Si–N bond cleavage in SiH₃–NHSiH₃ (cluster model of H-rich nitride or polysilazane) by HF in aqueous solution, extra explicit waters: 3, etchant: 1 M, mechanism: associative
functional: PBE0-D3(BJ)/SMD//B3LYP-D4
remark: this method missed its lab check; the change with temperature is unreliable; ωB97M-V's Si-N barriers are far below those from measured etch rates
log10 of the Eyring rate per bond in s⁻¹ (80 °C, 1 mol/L of etchant): 2.8

pristine Co(0001), reaction AcOH → C2H3O2* + H* (by C-H scission; AcOH = acetic acid), supercell area 0.84 nm², p_gas = 10 Pa
functional: transition-state theory on optB88-vdW//r²SCAN+rVV10
remark: r2SCAN+rVV10 missed its lab check on sticking probabilities; with estimated vibrations
log10 of the rate constant of the reaction from the adsorbed state in s⁻¹ (250 °C): 4.8